DFT results

Crystal & Space group & Method & Remark & Result \\
\hline
AsBiHg & P3m1, No. 156 & DFT (r2SCAN) & - & near-Fermi-level density of states (DOS, window half-width ≈ 0.4 eV) 0.225 states/eV per atom \\
In4Sc4Ti3Zr & C2/m, No. 12 & HISS & doubtful: the cell isn't fully relaxed & near-Fermi-level density of states (DOS, window half-width ≈ 0.4 eV) 0.285 states/eV per atom; degree of spin polarisation around EF 16.02 %; largest local magnetic moment (spin contribution) 1.948 μB; excess enthalpy over a mechanical mixture of P63/mmc ScZrIn and P63/mmc ScTiIn -6.299 meV atom⁻¹ \\